Calculated properties

bixbyite In2O3 [Ia-3], interstitial F next to interstitial H, charge +1, spin 1/2, about C1 symmetry, nucleus: In with 6 O at 2.10 to 2.22 Å, 2.22 Å from the atom with the most spin by PBEsol on HSE06 geometries (remark: the defect's images may have set the spin's place; the isotropic part lacks core polarization) => ¹¹⁵In isotropic hyperfine constant -144 MHz, axial component of the ¹¹⁵In hyperfine tensor, (A∥ − a$_{iso}$)/2 4.35 MHz
InGaZnO$_{4}$ [P2/m], Mn incorporated on the Ga sublattice, Ga and Zn ordered in rows, charge +2, spin 1, about Cs symmetry, nucleus: In with 6 O at 2.13 to 2.28 Å, 3.61 Å from the atom with the most spin, mean of 2 alike by HSE06 (remark: the isotropic part lacks core polarization) => ¹¹⁵In isotropic hyperfine constant 5.62 MHz, axial component of the ¹¹⁵In hyperfine tensor, (A∥ − a$_{iso}$)/2 1.28 MHz